First-principles data

[r²SCAN+rVV10] SrScBi3 (space group Pbcm): plasma frequency ωp = 4.22 eV, square root of the mean-square Fermi velocity = 7.51 ×10⁵ m/s, ρ0 × λ = 29.7 ×10⁻¹⁶ Ω m², lowest free-carrier plasma energy = 0.43 eV, ωp,max = 5.18 eV, ρλ product along the best axis = 20.1 ×10⁻¹⁶ Ω m²
[r2SCAN meta-GGA] Ni2Nb9S6 (space group P-62m): plasma frequency ωp = 1.41 eV, square root of the mean-square Fermi velocity = 1.82 ×10⁵ m/s, ρ0 × λ = 51.0 ×10⁻¹⁶ Ω m², lowest free-carrier plasma energy = 0.78 eV, ωp,max = 2.18 eV, ρλ product along the best axis = 23.3 ×10⁻¹⁶ Ω m²
[r2SCAN meta-GGA] CoMn2Te4 (space group C2/m): plasma frequency ωp = 3.85 eV, square root of the mean-square Fermi velocity = 6.07 ×10⁵ m/s, ρ0 × λ = 21.5 ×10⁻¹⁶ Ω m², lowest free-carrier plasma energy = 3.55 eV, ωp,max = 4.34 eV, ρλ product along the best axis = 17.9 ×10⁻¹⁶ Ω m²
[r2SCAN meta-GGA] Pt2AuZn4 (space group Cmmm): plasma frequency ωp = 5.88 eV, square root of the mean-square Fermi velocity = 9.26 ×10⁵ m/s, ρ0 × λ = 14.1 ×10⁻¹⁶ Ω m², lowest free-carrier plasma energy = 3.97 eV, ωp,max = 7.04 eV, ρλ product along the best axis = 9.94 ×10⁻¹⁶ Ω m²
[r2SCAN meta-GGA] Ce2VWN6 (space group P21/c): plasma frequency ωp = 2.77 eV, square root of the mean-square Fermi velocity = 3.22 ×10⁵ m/s, ρ0 × λ = 21.0 ×10⁻¹⁶ Ω m², lowest free-carrier plasma energy = 2.66 eV, ωp,max = 2.87 eV, ρλ product along the best axis = 19.8 ×10⁻¹⁶ Ω m²
[r2SCAN meta-GGA] Y2Rh3Si (space group R-3m): plasma frequency ωp = 4.48 eV, square root of the mean-square Fermi velocity = 5.18 ×10⁵ m/s, ρ0 × λ = 13.4 ×10⁻¹⁶ Ω m², lowest free-carrier plasma energy = 3.56 eV, ωp,max = 5.89 eV, ρλ product along the best axis = 8.16 ×10⁻¹⁶ Ω m²
[r²SCAN+rVV10] Ba2In2Sb2P (space group P-1): plasma frequency ωp = 3.82 eV, square root of the mean-square Fermi velocity = 8.92 ×10⁵ m/s, ρ0 × λ = 31.9 ×10⁻¹⁶ Ω m², lowest free-carrier plasma energy = 1.12 eV, ωp,max = 4.96 eV, ρλ product along the best axis = 19.2 ×10⁻¹⁶ Ω m²
[r2SCAN meta-GGA] Y3MgRh8 (space group R3m): plasma frequency ωp = 3.85 eV, square root of the mean-square Fermi velocity = 4.22 ×10⁵ m/s, ρ0 × λ = 14.6 ×10⁻¹⁶ Ω m², lowest free-carrier plasma energy = 3.59 eV, ωp,max = 3.97 eV, ρλ product along the best axis = 13.8 ×10⁻¹⁶ Ω m²
[r2SCAN meta-GGA] NbW3 (space group P4/mmm): plasma frequency ωp = 6.97 eV, square root of the mean-square Fermi velocity = 9.08 ×10⁵ m/s, ρ0 × λ = 10.5 ×10⁻¹⁶ Ω m², lowest free-carrier plasma energy = 6.85 eV, ωp,max = 7.21 eV, ρλ product along the best axis = 9.65 ×10⁻¹⁶ Ω m²
[r2SCAN meta-GGA] NiRhP6 (space group C2/m): plasma frequency ωp = 2.22 eV, square root of the mean-square Fermi velocity = 2.75 ×10⁵ m/s, ρ0 × λ = 29.1 ×10⁻¹⁶ Ω m², lowest free-carrier plasma energy = 1.81 eV, ωp,max = 2.46 eV, ρλ product along the best axis = 23.0 ×10⁻¹⁶ Ω m²
[r2SCAN meta-GGA] Sr4Au7Sn9 (space group P-4m2): plasma frequency ωp = 3.82 eV, square root of the mean-square Fermi velocity = 6.25 ×10⁵ m/s, ρ0 × λ = 22.9 ×10⁻¹⁶ Ω m², lowest free-carrier plasma energy = 1.95 eV, ωp,max = 4.47 eV, ρλ product along the best axis = 16.9 ×10⁻¹⁶ Ω m²
[r2SCAN meta-GGA] Fe7Pt (space group Im-3m): plasma frequency ωp = 5.67 eV, square root of the mean-square Fermi velocity = 6.96 ×10⁵ m/s, ρ0 × λ = 13.2 ×10⁻¹⁶ Ω m², current spin polarisation P = 72 %
[r2SCAN meta-GGA] L13 Pt3Cu: plasma frequency ωp = 7.41 eV, square root of the mean-square Fermi velocity = 6.40 ×10⁵ m/s, ρ0 × λ = 6.12 ×10⁻¹⁶ Ω m², lowest free-carrier plasma energy = 6.82 eV, ωp,max = 8.10 eV, ρλ product along the best axis = 5.21 ×10⁻¹⁶ Ω m²
[r2SCAN meta-GGA] BaCo2Ga9 (space group P6/mmm): plasma frequency ωp = 3.31 eV, square root of the mean-square Fermi velocity = 7.31 ×10⁵ m/s, ρ0 × λ = 33.9 ×10⁻¹⁶ Ω m², lowest free-carrier plasma energy = 2.98 eV, ωp,max = 3.88 eV, ρλ product along the best axis = 25.0 ×10⁻¹⁶ Ω m²
[r2SCAN meta-GGA] Y3Pt8Ag (space group R3m): plasma frequency ωp = 4.00 eV, square root of the mean-square Fermi velocity = 4.75 ×10⁵ m/s, ρ0 × λ = 15.3 ×10⁻¹⁶ Ω m², lowest free-carrier plasma energy = 3.93 eV, ωp,max = 4.13 eV, ρλ product along the best axis = 15.1 ×10⁻¹⁶ Ω m²
[r2SCAN meta-GGA] LaAgGa2 (space group Cmcm): plasma frequency ωp = 3.26 eV, square root of the mean-square Fermi velocity = 4.20 ×10⁵ m/s, ρ0 × λ = 23.3 ×10⁻¹⁶ Ω m², lowest free-carrier plasma energy = 2.64 eV, ωp,max = 3.89 eV, ρλ product along the best axis = 19.5 ×10⁻¹⁶ Ω m²
[r2SCAN meta-GGA] MnCo5Al4 (space group P4/mmm): plasma frequency ωp = 3.24 eV, square root of the mean-square Fermi velocity = 4.24 ×10⁵ m/s, ρ0 × λ = 23.2 ×10⁻¹⁶ Ω m², lowest free-carrier plasma energy = 2.54 eV, ωp,max = 3.54 eV, ρλ product along the best axis = 19.5 ×10⁻¹⁶ Ω m²
[r2SCAN meta-GGA] Mn2AuGe2 (space group Pmma): plasma frequency ωp = 3.11 eV, square root of the mean-square Fermi velocity = 4.02 ×10⁵ m/s, ρ0 × λ = 22.7 ×10⁻¹⁶ Ω m², lowest free-carrier plasma energy = 2.65 eV, ωp,max = 3.62 eV, ρλ product along the best axis = 18.4 ×10⁻¹⁶ Ω m²
[r2SCAN meta-GGA] CuAl2-type FeSn2: plasma frequency ωp = 2.79 eV, square root of the mean-square Fermi velocity = 5.68 ×10⁵ m/s, ρ0 × λ = 37.5 ×10⁻¹⁶ Ω m², lowest free-carrier plasma energy = 2.51 eV, ωp,max = 2.92 eV, ρλ product along the best axis = 35.7 ×10⁻¹⁶ Ω m²
[r2SCAN meta-GGA] Pd13Ge2 (space group P-1): plasma frequency ωp = 3.69 eV, square root of the mean-square Fermi velocity = 3.46 ×10⁵ m/s, ρ0 × λ = 14.4 ×10⁻¹⁶ Ω m², lowest free-carrier plasma energy = 3.36 eV, ωp,max = 3.95 eV, ρλ product along the best axis = 12.7 ×10⁻¹⁶ Ω m²
[r2SCAN meta-GGA] MnFe3Co4 (space group P4/mmm): plasma frequency ωp = 5.41 eV, square root of the mean-square Fermi velocity = 8.81 ×10⁵ m/s, ρ0 × λ = 15.6 ×10⁻¹⁶ Ω m², lowest free-carrier plasma energy = 5.35 eV, ωp,max = 5.54 eV, ρλ product along the best axis = 15.0 ×10⁻¹⁶ Ω m²
[r2SCAN meta-GGA] La10Ge3Te3 (space group P-62m): plasma frequency ωp = 2.15 eV, square root of the mean-square Fermi velocity = 3.02 ×10⁵ m/s, ρ0 × λ = 38.2 ×10⁻¹⁶ Ω m², lowest free-carrier plasma energy = 1.65 eV, ωp,max = 2.89 eV, ρλ product along the best axis = 24.7 ×10⁻¹⁶ Ω m²
[r2SCAN meta-GGA] Mo4Cr2Al3C3 (space group C2/c): plasma frequency ωp = 2.47 eV, square root of the mean-square Fermi velocity = 2.69 ×10⁵ m/s, ρ0 × λ = 23.8 ×10⁻¹⁶ Ω m², lowest free-carrier plasma energy = 2.01 eV, ωp,max = 2.76 eV, ρλ product along the best axis = 21.0 ×10⁻¹⁶ Ω m²
[r2SCAN meta-GGA] MgRh2Ga2 (space group P4/mbm): plasma frequency ωp = 4.97 eV, square root of the mean-square Fermi velocity = 7.36 ×10⁵ m/s, ρ0 × λ = 15.1 ×10⁻¹⁶ Ω m², lowest free-carrier plasma energy = 4.76 eV, ωp,max = 5.07 eV, ρλ product along the best axis = 14.9 ×10⁻¹⁶ Ω m²